First-principles data

[DFT (r2SCAN)] EuBiW2O9 (europium bismuth tungsten oxide) (Pnma, orthorhombic): effective electron mass in the c direction = 20 m_0